Simulation summary

Task: estimate the GGA-PBEsol result for potassium hexafluorotitanate(IV) (Fm3̄m).
Answer: median optical transition energy 10.21 eV

Q: What does mBJ give for Mg₅CdO₆ (P6̄m2) (lattice parameters set to Mg₅ZnO₆ values)?
A: The median optical transition energy is 13.37 eV.